Calculated properties

Calculations on ordered In0.25Ga0.75Sb (space group #25) with PBE yield a bulk modulus of 42 GPa.
Calculations on the (010) surface plane of In3PAsSb (space group #44) (8.9 Å thick) with HSE06 yield a calculated band gap of 1.3 eV.
With PBEsol, we obtain for Al_Si in YScSi2O7 (space group #5) (1/6 substitution) a substitution energy of 2.7 eV.
With PW91, we obtain for the (001) surface plane of B20 PtAl (9.8 Å thick) (remark: doubtful: it includes the strain energy of another functional's geometry) a surface energy of 1.5 J/m2.
With r2SCAN, we obtain for the (100) surface plane of InCl (space group #63) (8.6 Å thick) a calculated band gap of 2.0 eV.
Calculations on a (110) film of In (about 10 Å thick, with silver in place of the outermost indium) with PBE yield a work function of 4.2 eV.
Calculations on Nb_Ti in LiLaTi2O6 (space group #25) (1/8 substitution) with r2SCAN yield a substitution energy of 1.6 eV.
With SCAN, we obtain for SrPbNiWO6 (space group F-43m) a formation energy of -2.2 eV/atom.
Calculations on ordered Ga0.2Al0.8P (space group #82) with HSE06@PBE yield a calculated band gap of 2.3 eV.
Calculations on WSeTe (space group #186) with LDA (remark: doubtful: it includes the strain energy of another functional's geometry) yield a formation energy of -0.3 eV/atom.
With PBEsol, we obtain for neutral Vac_Hg (site 2 of 2) in Hg4GaVO8 (space group #22) (calculated in a cell of 28 atoms) a net spin moment of the cell of 2.001 μB and a largest spin moment on one atom of 0.261 μB.
Calculations on the (010) surface of MgZnF4 (space group Cmmm) (13.5 Å film) with HSE06@PBE yield a calculated band gap of 6.4 eV.
With LDA, we obtain for neutral Cu_i in ordered Sn0.1Ge0.1Si0.8 (space group #160) (30-atom supercell, referenced to the pure elements) (remark: doubtful: it includes the strain energy of another functional's geometry) a formation energy of 1.4 eV.
With PW91, we obtain for PtAs2 (space group #164) a calculated band gap of 0.0 eV. Experiment gives PtAs2 (Pa-3) a band gap of 0.55 eV.
Calculations on GaAl2P2As (space group #44) with PBE+D3(BJ) yield a calculated band gap of 1.5 eV.
With PBEsol, we obtain for the (110) surface plane of β-LiAg (space group #221) (17.6 Å thick) a calculated band gap of 0.0 eV.